crystal, space group, system, method, remark, calculated bandgap energy [eV]
Zn2TiMg (110), Fm-3m, 11.1 Å film, LDA, -, 0.0
WNbSSe3, Pmn21, "sheet, 3 layers", HSE06+D3(BJ), -, 0.0
Ca4K2RbCsSb4, I4mm, -, rSCAN, -, 1.8
Cu3Mg2P, P63/mmc, -, HISS, -, 0.0
AgAu5Pd6, P2/m, -, optPBE-vdW, -, 0.0
MnZn2N3, Cmc21, "(100) surface, 4.7 Å film", HSE03, not the ground state, 1.1
Al3Ti4, -, "(0001) film, about 11 Å thick, with In for the outermost Al", r²SCAN, -, 0.0
ordered In0.8Al0.2As (100), I-4, 14.2 Å film, N12-SX, -, 1.5
SrHSBr, P63mc, -, HSE12s, -, 5.2
Ni6CoHf2 (001), C2/m, 17.8 Å film, HISS, -, 0.0
Fr3As (0001), P63/mmc, 17.0 Å film, HSE, -, 0.0
ordered SrS0.2Se0.8 (100), I4/mmm, 8.7 Å film, HISS, -, 3.0